Formula & Symmetry & Method & Result \\
\hline
NiAs-type RhBi & P6$_3$/mmc & DFT-r2SCAN & average volume of rhodium atoms by Bader partitioning 18.9 Å3; average volume of bismuth atoms by Bader partitioning 23.1 Å3 \\
Tb2Co3Si5 & Ibam & DFT-r2SCAN & average volume of terbium atoms by Bader partitioning 15.3 Å3; average volume of cobalt atoms by Bader partitioning 14.0 Å3; average volume of silicon atoms by Bader partitioning 14.9 Å3 \\
Li2TlAlTe4 & I-4 & r2SCAN+rVV10 & average volume of lithium atoms by Bader partitioning 4.0 Å3; average volume of thallium atoms by Bader partitioning 29.6 Å3; average volume of aluminum atoms by Bader partitioning 8.3 Å3; average volume of tellurium atoms by Bader partitioning 51.7 Å3 \\
Mn(SCN)$_2$ & C2/m & r2SCAN+rVV10 & average volume of manganese atoms by Bader partitioning 11.3 Å3; average volume of carbon atoms by Bader partitioning 10.0 Å3; average volume of nitrogen atoms by Bader partitioning 18.8 Å3; average volume of sulfur atoms by Bader partitioning 26.4 Å3 \\
Ta$_8$Mn & I4/mmm & DFT-r2SCAN & average volume of tantalum atoms by Bader partitioning 17.8 Å3; average volume of manganese atoms by Bader partitioning 15.2 Å3 \\
Y$_2$Zn$_5$Al$_3$ & Ibam & DFT-r2SCAN & average volume of yttrium atoms by Bader partitioning 16.8 Å3; average volume of zinc atoms by Bader partitioning 21.3 Å3; average volume of aluminum atoms by Bader partitioning 13.8 Å3 \\
La2CuTiO6 & P21/c & r2SCAN+U & average volume of lanthanum atoms by Bader partitioning 17.5 Å3; average volume of copper atoms by Bader partitioning 8.7 Å3; average volume of titanium atoms by Bader partitioning 6.6 Å3; average volume of oxygen atoms by Bader partitioning 12.2 Å3 \\
IrY$_{4}$SeS$_{2}$ & No. 10 & DFT-r2SCAN & average volume of yttrium atoms by Bader partitioning 15.4 Å3; average volume of iridium atoms by Bader partitioning 33.9 Å3; average volume of selenium atoms by Bader partitioning 30.9 Å3; average volume of sulfur atoms by Bader partitioning 28.8 Å3 \\
Zr$_3$NbMn$_8$ & Cm & DFT-r2SCAN & average volume of zirconium atoms by Bader partitioning 15.6 Å3; average volume of niobium atoms by Bader partitioning 18.5 Å3; average volume of manganese atoms by Bader partitioning 16.0 Å3 \\
HfTiC & P3m1 & DFT-r2SCAN & average volume of hafnium atoms by Bader partitioning 18.5 Å3; average volume of titanium atoms by Bader partitioning 12.4 Å3; average volume of carbon atoms by Bader partitioning 13.8 Å3 \\
C6H4Cl4GaNSTe & P-1 & r2SCAN+rVV10 & average volume of chlorine atoms by Bader partitioning 33.6 Å3 \\
Mn$_4$Fe$_2$Ga$_3$ & P-3m1 & DFT-r2SCAN & average volume of manganese atoms by Bader partitioning 12.5 Å3; average volume of iron atoms by Bader partitioning 13.1 Å3; average volume of gallium atoms by Bader partitioning 15.4 Å3 \\
Lu$_4$Al$_2$O$_9$ & P2$_1$/c & DFT-r2SCAN & average volume of lutetium atoms by Bader partitioning 12.1 Å3; average volume of aluminum atoms by Bader partitioning 3.6 Å3; average volume of oxygen atoms by Bader partitioning 15.3 Å3 \\
Zr2Ir2Sn & P4/mbm & DFT-r2SCAN & average volume of zirconium atoms by Bader partitioning 12.9 Å3; average volume of iridium atoms by Bader partitioning 23.0 Å3; average volume of tin atoms by Bader partitioning 23.1 Å3 \\
Sr3GaGe3 & C2/m & DFT-r2SCAN & average volume of strontium atoms by Bader partitioning 21.1 Å3; average volume of gallium atoms by Bader partitioning 22.6 Å3; average volume of germanium atoms by Bader partitioning 33.9 Å3 \\
NaMn$_2$GaSe$_4$ & Pmn2$_1$ & r2SCAN+rVV10 & average volume of sodium atoms by Bader partitioning 10.1 Å3; average volume of manganese atoms by Bader partitioning 15.6 Å3; average volume of gallium atoms by Bader partitioning 14.4 Å3; average volume of selenium atoms by Bader partitioning 37.4 Å3 \\
BaCaBe2(BO3)2F2 & P-3c1 & DFT-r2SCAN & average volume of barium atoms by Bader partitioning 22.4 Å3; average volume of calcium atoms by Bader partitioning 11.6 Å3; average volume of beryllium atoms by Bader partitioning 1.3 Å3; average volume of boron atoms by Bader partitioning 1.5 Å3; average volume of oxygen atoms by Bader partitioning 14.6 Å3; average volume of fluorine atoms by Bader partitioning 12.7 Å3 \\
NaAgCd$_2$Cl$_6$ & C2/c & r2SCAN+rVV10 & average volume of sodium atoms by Bader partitioning 9.2 Å3; average volume of silver atoms by Bader partitioning 19.2 Å3; average volume of cadmium atoms by Bader partitioning 19.8 Å3; average volume of chlorine atoms by Bader partitioning 31.5 Å3 \\
Ba2Ta2TeO10 & Pbca & DFT-r2SCAN & average volume of barium atoms by Bader partitioning 24.9 Å3; average volume of tantalum atoms by Bader partitioning 9.3 Å3; average volume of tellurium atoms by Bader partitioning 8.4 Å3; average volume of oxygen atoms by Bader partitioning 14.9 Å3 \\
RbBiF6 & R-3 & DFT-r2SCAN & average volume of rubidium atoms by Bader partitioning 25.6 Å3; average volume of bismuth atoms by Bader partitioning 11.6 Å3; average volume of fluorine atoms by Bader partitioning 16.1 Å3 \\
Ag$_3$Zn$_4$Ga & P4/mmm & DFT-r2SCAN & average volume of silver atoms by Bader partitioning 17.5 Å3; average volume of zinc atoms by Bader partitioning 14.0 Å3; average volume of gallium atoms by Bader partitioning 16.9 Å3 \\
LaY$_2$AlC & P4/mmm & DFT-r2SCAN & average volume of lanthanum atoms by Bader partitioning 24.3 Å3; average volume of yttrium atoms by Bader partitioning 18.4 Å3; average volume of aluminum atoms by Bader partitioning 45.4 Å3; average volume of carbon atoms by Bader partitioning 19.3 Å3 \\
Cr3SnS8 & R-3m & DFT-r2SCAN & average volume of chromium atoms by Bader partitioning 9.2 Å3; average volume of tin atoms by Bader partitioning 14.8 Å3; average volume of sulfur atoms by Bader partitioning 24.6 Å3 \\
Pd3SnSb & Cm & DFT-r2SCAN & average volume of palladium atoms by Bader partitioning 18.1 Å3; average volume of tin atoms by Bader partitioning 18.3 Å3; average volume of antimony atoms by Bader partitioning 22.9 Å3 \\